DFT (r2SCAN) gives an ordered AlP0.6As0.4(1 0 0) slab (C2) (13.2 Å film) a computed smallest direct gap of 0.961 eV. DFT (r2SCAN) gives SmCoSb2 (P4/nmm) a density of states within about 0.2 eV of the Fermi level of 1.313 states/eV per atom, a spin polarisation near the Fermi level of 59.70 % and a largest spin moment on one atom of 5.598 μB. hybrid DFT (HSE06) gives a CsHO(1 0 0) slab (Pnma) (8.8 Å film) an ionization energy of 4.6 eV. hybrid DFT (HSE06) gives the (100) surface of Ag7Al (I4/mmm) (6.1 Å film) a computed band gap of 0.0 eV.